With DFT (PBEsol), we obtain for intermetallic MoAl [P4/nmm] a volume of 15 Å³ per atom.

Calculations on ordered KAl$_{0.5}$Ga$_{0.5}$Te$_2$ [I$\bar{4}$2m] with BEEF-vdW yield a lowest optical phonon at the zone centre (negative if imaginary) of 57.21 cm⁻¹.

With PET-OMat-S (machine-learned potential), we obtain for rock-salt SrO [Fm-3m] (-1.6% biaxial strain in the (001) plane) an energy relative to the unstrained cell of 5.406 meV/atom and a mean in-plane stress, positive in tension of -3.197 GPa.

With PET-OMat-S (machine-learned potential), we obtain for AcKSeTe [R3m] a lowest optical phonon at the zone centre (negative if imaginary) of 73.84 cm⁻¹.